Calculated properties

* film of orthorhombic SiSe$_{2}$(100) on orthorhombic AlGaN$_{2}$(100) [wurtzite (11-20)]: r2SCAN+rVV10 with HSE06 band edges E$_{v}$(SiSe$_{2}$) - E$_{v}$(AlGaN$_{2}$) -0.156 eV, E$_{c}$(SiSe$_{2}$) - E$_{c}$(AlGaN$_{2}$) -1.89 eV
* MoTe₂(0001) (P6₃/mmc) covered by Rb₂PtCl₆(111) (Fm3̄m): r2SCAN+rVV10 with HSE06 band edges E$_{v}$(Rb$_{2}$PtCl$_{6}$) - E$_{v}$(MoTe$_{2}$) -2.29 eV, E$_{c}$(Rb$_{2}$PtCl$_{6}$) - E$_{c}$(MoTe$_{2}$) -0.479 eV
* I4/mmm Sr2TiO4(001) on F-43m BN(100): r2SCAN+rVV10 with HSE06 band edges E$_{v}$(Sr$_{2}$TiO$_{4}$) - E$_{v}$(BN) -1.99 eV, E$_{c}$(Sr$_{2}$TiO$_{4}$) - E$_{c}$(BN) -4.25 eV
* tetragonal Nb$_{5}$Si$_{3}$(100) on an ε-ZnO$_{2}$H$_{2}$(101) substrate: r2SCAN+rVV10 with HSE06 band edges (remark: this method failed a lab check: a barrier's change between two metals on one substrate) Schottky barrier Φ$_{n}$ 0.986 eV, Schottky barrier Φ$_{p}$ 3.94 eV
* film of tetragonal ZnF$_{2}$(110) on tetragonal MgF$_{2}$(110): r2SCAN+rVV10 with HSE06 band edges E$_{v}$(ZnF$_{2}$) - E$_{v}$(MgF$_{2}$) 0.810 eV, E$_{c}$(ZnF$_{2}$) - E$_{c}$(MgF$_{2}$) -2.67 eV
* film of AlB2-type YSi$_{2}$(10-10) on fcc Pt(100), fit 2: r2SCAN+rVV10 separation work 5.92 J m-2, shortest interatomic distance across the interface 2.35 Å, ΔΦ (YSi$_{2}$ relative to Pt) -1.31 eV
* ZnO/Mg0.125Cd0.125Zn0.75O on ZnO(10−10): HSE06 + spin-orbit coupling (remark: this method failed a lab check: barrier for holes) E$_{v}$(ZnO) - E$_{v}$(Mg$_{0.125}$Cd$_{0.125}$Zn$_{0.75}$O) 0.0472 eV
* film of cubic BAs(110) on cuprite Cu$_{2}$O(110): r2SCAN+rVV10 with HSE06 band edges E$_{v}$(BAs) - E$_{v}$(Cu$_{2}$O) 0.337 eV, E$_{c}$(BAs) - E$_{c}$(Cu$_{2}$O) 0.140 eV